Formula; Case; Functional; Remark; Mean number of cations bound to N; Mean bond length of N [Å]; Mean Bader charge of N [e]; Shortest distance from O vacancy to N [Å]; Shortest distance from N to N [Å]; Mean change in the bond vectors far from the dopants [Å]
a free-standing (-111) film of 6 cation layers cut from monoclinic (P21/c) HfO2; bare, doped with 2 N for O and 1 O vacancy per 44 Å² cell, dopants in the second cation layer; r²SCAN+rVV10; not checked against measurements; 4; 2.120; -1.67; 2.22; 3.69; 0.00